First-principles data

Q: What does PBE0-D3(BJ)//ωB97X-D3(BJ) give for the gas-phase DEA channel YCl3(py) + e⁻ → YCl3⁻ + py (py: pyridine) (remark: not checked against measurements)?
A: The thermodynamic energy threshold E_thr at 0 K is 0.08 eV.

Task: estimate the r2SCAN result for an O atom (bonded to 3 In and 1 Ga; 2.54 Å from the defect) at interstitial H (charge -1; as H on metal; nearest metals In at 1.8 Å, In at 2.3 Å, Ga at 2.4 Å, Ga at 2.6 Å and Ga at 2.9 Å) in amorphous indium-gallium oxide (3:1 In:Ga) (remark: not checked against measurements; a learned potential made the glass; it may ionize in a larger cell; usually not the lowest form at this charge; without the cell's charged background, about 0.2 eV higher per unit of positive charge; with the core hole its sign may differ).
Answer: O 1s BE shift (initial state only) vs. mean O BE of the defect-free film -0.23 eV and initial-state O 1s core-level binding energy shift relative to the same atom in the defect-free structure -0.21 eV